DFT results

Q: What does r2SCAN+rVV10//rev-vdW-DF2 give for Mo(CH2CHCH2)Cp(CO)2 adsorbed on Mo(321) precovered with 10.8 H per nm² (A = 1.67 nm²) (remark: the same calculation in rev-vdW-DF2 missed its lab check on clean surfaces; an adsorbate's ring lies on the surface, and has nearly left its metal; an adsorbed state may be short-lived)?
A: The adsorption energy difference from the bare surface (positive if weaker) is 2.79 eV.

Q: What does LAK on r2SCAN geometries give for a Ga atom (bonded to 4 O at 1.80 to 1.87 Å) in amorphous indium gallium zinc oxide with an atomic ratio of In:Ga:Zn = 10:1:1 (no defects, quench #6) (remark: such values missed their lab check; a learned potential made the glass)?
A: The ⁷¹Ga quadrupolar coupling constant C_Q is 15.4 MHz.

Q: What does r2SCAN on r2SCAN+rVV10 geometries give for the adsorbed product of the step O-Zr(MeCp)2(OMe)* + O3 → O-Zr(MeCp)(OMe)(MeCpO3)* (earlier: Zr(MeCp)2Me(OMe) binds at O-H and loses Me as CH4) on (101)-oriented α-cristobalite SiO2 with a single-silanol surface concentration of 4.9 × 10¹⁴ cm⁻² (adsorbed at an areal density of 0.61/nm²) (remark: the product may have lower forms)?
A: The change in the vacuum energy level from the adsorbate-free to the adsorbate-covered surface is -0.88 eV.

Task: estimate the PBEsol (partly with r2SCAN force constants) + T-matrix and Boltzmann transport result for an interstitial tantalum atom (Ta_i) in GaAs (1 × 10^20 defects per cm^3, each with charge +2 and 3 unpaired electrons, no phonon scattering by free carriers) (remark: the same calculation in r2SCAN missed its lab check on dopants that give free carriers; the defect's scattering is probably a little low; leaves out scattering by the defect's spin or reorientation).
Answer: phonon thermal conductivity at 300 K including only the defect's force-constant perturbation and not its mass 22.8 W/m·K